Simulation summary

r2SCAN+rVV10 with HSE06 band edges run on orthorhombic Pt3 Rb2 S4 in Fmmm, sulfur vacancy (V_S) finished: number of singly occupied orbitals in the +1 charge state = 1, number of singly occupied orbitals in the 0 charge state = 0.00, number of singly occupied orbitals in the -1 charge state = 1
DFT-r2SCAN run on orthorhombic Al1 Ho2 Si2 in Immm, (121) facet, terminated by Ho over Si finished: direction-averaged surface stress (tensile positive) = 1.2 N/m
r2SCAN+rVV10 run on C11H10Cu2I2N2S in P-1, self-trapped electron (remark: no self-trapped carrier was found) finished: trapping energy E_trap = 0.00 eV
DFT-r2SCAN run on LaPd5 in P6/mmm, neutral La vacancy, La-rich finished: formation enthalpy = 5.99 eV
DFT-HSE06 run on tetragonal Ca1 Mn1 Sn1 in P4/nmm, (101) facet, terminated by Ca over Mn, from the bulk band edges finished: IP = 2.54 eV
DFT-HSE06 run on monoclinic sodium ditellurite in C2/c, substitutional nitrogen on the oxygen site (N_O), 8f site at (0.15, 0.5, 0.25) (remark: further charges may be stable) finished: (−/3+) charge transition level above the VBM = 1.17 eV, (−/3+) charge transition level below the CBM = 2.92 eV
r2SCAN with HSE06 band edges run on trigonal In4 O9 Sc2 in P-3c1, oxygen vacancy (V_O), Wyckoff position 12g (0.04, 0.36, 0.92), chemical potential limit giving the lowest defect formation energy (remark: further charges may be stable) finished: E_form (EF at midgap) = 0.39 eV
r2SCAN with HSE06 band edges run on defect spinel Zn2Ti3O8, substitutional dysprosium on the zinc site (Dy_Zn) (remark: further charges may be stable) finished: number of unpaired non-4f electrons (q = +1) = 0.00, number of unpaired non-4f electrons (q = 0) = 1
DFT-HSE06 run on bixbyite indium oxide in Ia-3, hafnium-zinc pair (Hf_In–Zn_In) finished: total spin moment for q = +1 = 1 μB, total spin moment for q = 0 = 0 μB
DFT-r2SCAN run on (NbxBi1−x)2O5 (x = 0.9375) in C2/c, random solid solution finished: heat of formation = -2.75 eV/atom
r2SCAN+rVV10 run on monoclinic Cl4 O2 Pu1 Rb2 in C2/m, (100) facet, terminated by Rb over O finished: surface energy σ = 0.20 J/m²
DFT-HSE06 run on cubic calcium nitride in Ia-3, (110) facet, terminated by Ca2N over Ca2N2, from the bulk band edges finished: electron affinity (EA) = 1.38 eV
DFT-r2SCAN run on tetragonal Al1 Au1 V1 in P4/nmm, (101) facet, terminated by Au over V finished: direction-averaged surface stress (tensile positive) = 1.0 N/m
DFT-HSE06 run on monoclinic Ba2 F2 O2 in C2/m, (001) facet, terminated by F over Ba, from the bulk band edges finished: electron affinity (EA) = 0.43 eV
r2SCAN with HSE06 band edges run on wurtzite zinc selenide in P6_3mc, substitutional bromine on the selenium site (Br_Se), in the growth environment that most promotes this defect finished: defect formation energy ΔHD,q (q = +1, EF = EV) = -0.99 eV, defect formation energy ΔHD,q (q = 0, EF = EV) = 1.44 eV, defect formation energy ΔHD,q (q = -1, EF = EV) = 4.36 eV
DFT-r2SCAN run on monoclinic Ba1 F5 Pd1 in C2/c, (100) facet, terminated by F over F and BaPdF finished: calculated E_gap at the surface = 0.82 eV
PBE0 run on monoclinic HZO in Pc, fluorine-scandium pair (F_O–Sc_Hf), long-range-ordered alloy finished: (0/+) charge transition level above the VBM = 0.86 eV
r2SCAN with HSE06 band edges run on tetragonal SrSnO3 in I4/mcm, Al on Sn's site (remark: further charges may be stable) finished: emission FWHM at room temperature for electron capture in charge state 0 = 0.63 eV
r2SCAN+rVV10 run on La3ZnO in Imma, (101) surface, ending in La over La2O2 finished: E_vac − EF = 2.88 eV
DD-RSH-CAM run on tetragonal Na1 Rb1 S1 in P4/nmm, substitutional chlorine on the sulfur site (Cl_S) (remark: further charges may be stable) finished: (0/+) charge transition level above the VBM = 4.69 eV, (0/+) charge transition level below the CBM = 0.08 eV
DFT-r2SCAN run on GaN0.938Sb0.062 in P63mc, random alloy finished: mixing energy = 156.6 meV atom⁻¹, enthalpic interaction parameter = 5.345 eV per shared site, density = 6.18 g cm⁻³, excess volume relative to Vegard's law = 0.0 %
r2SCAN with HSE06 band edges run on CsCa(N3)3·H2O in P-1, N vacancy, site 2i at 0.04 0.82 0.45 finished: 0–0 transition energy for hole capture starting from charge state 0 = 3.49 eV, relaxation energy for hole capture in charge state 0 = 1.48 eV, ⟨ħω⟩ (h⁺ capture, initial q = 0) = 131 meV, classical barrier ΔEb for non-radiative hole capture in the 0 charge state = 0.68 eV, vertical emission energy for radiative hole capture by the 0 state = 2.01 eV, 300 K emission peak width (FWHM) for capture of a VBM hole by the 0 charge state = 1.04 eV
DFT-r2SCAN run on hexagonal Al2 Co1 Zr6 in P-62m, (10-10) facet, terminated by Zr over Al finished: surface relaxation Δz of the outer Zr atoms (relative to the slab center, outward positive) = -0.10 Å
DFT-HSE06 run on AlF3 in Pm-3m, (110) surface, ending in half a plane of F over AlF, from the bulk band edges finished: electron affinity (EA) = 4.06 eV
r2SCAN with HSE06 band edges run on NaCl-type magnesium selenide, interstitial magnesium (Mg_i) (remark: further charges may be stable) finished: (+/2+) charge transition level above the VBM = 2.60 eV, (+/2+) charge transition level below the CBM = 0.06 eV, (0/+) charge transition level above the VBM = 2.64 eV, (0/+) charge transition level below the CBM = 0.01 eV
r2SCAN with HSE06 band edges run on cubic KY3F10, substitutional oxygen on the fluorine site (O_F), 32f site at (0.39, 0.39, 0.39) finished: zero-phonon line (ZPL) for electron capture at q = 0 = 5.65 eV, Franck–Condon shift for electron capture at charge 0 = 1.83 eV, mean phonon energy of the q → q − 1 electron-capture transition with q = 0 = 43 meV, lower-bound Huang-Rhys factor for capture of an electron by the defect with charge 0 = 42.7, classical barrier height Eb for radiationless electron capture at defect charge 0 = 1.99 eV, free-to-bound emission peak (radiative electron capture, initial q = 0) = 3.82 eV
r2SCAN+U+rVV10 run on triclinic Br1 Cl7 Ti3 in P1 finished: volume per atom = 23.9 Å³/atom
r2SCAN+U+rVV10 run on monoclinic F6 Fe1 Y1 in C2/m finished: ΔE_hull = 133 meV atom⁻¹, density = 4.12 g cm⁻³
HSE06 on a learned potential's paths run on orthorhombic barium yttrium oxide in Pnma, Ba_i migration, ion charge: 2, path: the easiest finished: barrier height for migration = 1.10 eV
DFT-r2SCAN run on monoclinic Mn2 Nb1 P12 in C2/c, (001) facet, terminated by P over Mn finished: surface relaxation Δz of the outer P atoms (relative to the slab center, outward positive) = 0.10 Å
r2SCAN with HSE06 band edges run on calcite-type indium borate, oxygen vacancy (V_O) finished: (0/2+) charge transition level above the VBM = 2.77 eV, (0/2+) charge transition level below the CBM = 1.94 eV
DFT-HSE06 run on β-gallium oxide, beryllium-carbon pair (Be_Ga–C_O) finished: binding energy for n-type limit, EF = Ec (energy released on pairing) = -1.44 eV, binding energy for neutral pair from neutral constituents (energy released on pairing) = 1.12 eV